Simulation summary

Formula; Case; Functional; Remark; Result
GaN(10-10) surface terminated by one NH2 per top-layer Ga and one H per top-layer N; reaction N-H* + MoO2Cl2 → N-MoO2Cl* + HCl (first ligand exchange), lateral cell area of 0.99 nm²; ωB97M-V//r2SCAN+rVV10; not checked against measurements; "adsorption energy of the reactant before it reacts (negative values mean binding) -1.78 eV; energy of the separated products relative to the separated reactants -0.25 eV; E_rxn at the most stable site found (separated products vs. separated reactants) -0.55 eV; reaction energy from separated reactants to adsorbed products, before desorption -1.58 eV; E_des of the gaseous product 1.33 eV"
Si(100)-(2×1), with one H on each dimer atom; "etch step (*Si)SiCl3 + Cl2(g) → *SiCl + SiCl4(g) (Cl2 breaking the last Si-Si back bond; once the site has reacted with 2 HCl), 1.18 nm² cell"; HSE06-D3(BJ)//r2SCAN+rVV10; not checked against measurements; "ΔE_ads before reaction (negative if bound) -0.29 eV; reaction energy ΔE = E(separated products) − E(separated reactants), best site found -3.06 eV"
hydroxylated α-cristobalite SiO2(101) with 4.9 single silanols per nm²; "reaction Ru(chd)(CO)3 → Ru(chd)(CO)2* + CO (neutral ligand's displacement; chd = 1,3-cyclohexadiene), lateral cell area of 1.63 nm²"; r2SCAN+rVV10; not checked against measurements; "adsorption energy of the reactant before it reacts (negative values mean binding) -0.65 eV; energy of the separated products relative to the separated reactants 0.92 eV; E_rxn at the most stable site found (separated products vs. separated reactants) 0.74 eV; reaction energy from separated reactants to adsorbed products, before desorption 0.73 eV; E_des of the gaseous product 0.19 eV"
β-Si3N4(0001) with 6.0 × 10¹⁴ NH2/cm² and 6.0 × 10¹⁴ NH/cm²; "etch step (*N)2GeF2 + HCl(g) → (*N)GeClF2 + *NH (HCl breaking the Ge-N back bond; once the site has reacted with 1 HF; Ge in place of the reacting Si atom; the site also has a dative bond to *NH2), 1.50 nm² slab model"; rev-vdW-DF2//r2SCAN+rVV10; "not checked against measurements; a lower adsorbed state, with the proton already passed, may exist; a proton is already shared or passed in the adsorbed state"; ΔE_ads prior to reaction (< 0 when bound) -0.54 eV
clean (001) surface of silicon with 2×1 periodicity; "reaction SiH3Cl(g) → SiH2Cl* + H* (dissociative adsorption; SiH2Cl goes to the Ge atom and H to the Si atom) at neighbouring atoms of two dimers in one row (bare Si and bare Ge), lateral cell area of 2.36 nm²"; r2SCAN+rVV10; not checked against measurements; adsorption energy of the reactant before it reacts (negative values mean binding) -0.48 eV
hydroxylated MgO(111) with 13.1 bridging OH per nm²; reaction O-H* + MoO2Cl2 → O-MoO2Cl* + HCl (first ligand exchange), lateral cell area of 0.91 nm²; HSE06-D3(BJ)//r2SCAN+rVV10; not checked against measurements; "adsorption energy of the reactant before it reacts (negative values mean binding) -1.55 eV; energy of the separated products relative to the separated reactants -1.49 eV; E_rxn at the most stable site found (separated products vs. separated reactants) -1.60 eV; reaction energy from separated reactants to adsorbed products, before desorption -1.98 eV; E_des of the gaseous product 0.50 eV"
bixbyite Y2O3(111) with a bridging hydroxyl coverage of 3.1 OH/nm²; reaction OH* + aniline → NHPh* + H2O (surface group's replacement), lateral cell area of 1.94 nm²; r2SCAN+rVV10; not checked against measurements; "adsorption energy of the reactant before it reacts (negative values mean binding) -1.44 eV; E_rxn at the most stable site found (separated products vs. separated reactants) 0.17 eV"
H-covered 4H-SiC(000-1) with bilayer steps; reaction SiH3(g) + H* → SiH4(g) (abstraction by a radical) at a surface Si atom at a step's edge, 2.62 nm² cell; ωB97M-V//r2SCAN+rVV10; not checked against measurements; "adsorption energy of the reactant before it reacts (negative values mean binding) -0.24 eV; energy of the separated products relative to the separated reactants -0.03 eV; reaction energy from separated reactants to adsorbed products, before desorption -0.26 eV; E_des of the gaseous product 0.23 eV"